Simulation summary

Calculations on trigonal PtPd₂Ag₃ [P3̄m1] with PET-OMat-S (machine-learned potential) yield a G_VRH of 40.13 GPa, a VRH Young's modulus of 109.3 GPa, a C11 of 200.8 GPa, a C12 of 105.0 GPa, a C13 of 91.80 GPa and a C33 of 208.2 GPa.
With PET-OMat-S (machine-learned potential), we obtain for orthorhombic Cs₄Mg₂Cd₂SbAs₃ [Fmm2] a G_VRH of 11.49 GPa, a VRH Young's modulus of 27.90 GPa, a Γ-point frequency of the computational cell's topmost phonon branch of 233.0 cm^-1, an excess enthalpy over a mechanical mixture of P4̄m2 Cs₂MgCdAs₂ and P4̄m2 Cs₂MgCdSb₂ of 8.189 meV atom⁻¹, a Poisson's ratio (Voigt–Reuss–Hill average) of 0.214 and an aggregate compressional wave velocity V_P of 2.600 km s⁻¹.
Calculations on Cs3RbPd2H8 [P-4] with SevenNet-l3i5 (machine-learned potential) yield a G_VRH of 3.58 GPa, a VRH Young's modulus of 9.60 GPa, a Γ-point frequency of the computational cell's topmost phonon branch of 1977 cm^-1, an excess enthalpy over a mechanical mixture of P42/mnm Cs₂PdH₄ and P42/mnm Rb₂PdH₄ of 2.416 meV atom⁻¹, a Poisson's ratio (Voigt–Reuss–Hill average) of 0.339 and an aggregate compressional wave velocity V_P of 2.092 km s⁻¹.
Calculations on Li2PdZnO4 [P2/m] with DFT (PBEsol) yield a G_VRH of 52.83 GPa, a VRH Young's modulus of 138.0 GPa, a Γ-point frequency of the computational cell's topmost phonon branch of 553.9 cm^-1, a Poisson's ratio (Voigt–Reuss–Hill average) of 0.306, an aggregate compressional wave velocity V_P of 5.822 km s⁻¹ and an aggregate shear-wave velocity V_S of 3.080 km s⁻¹.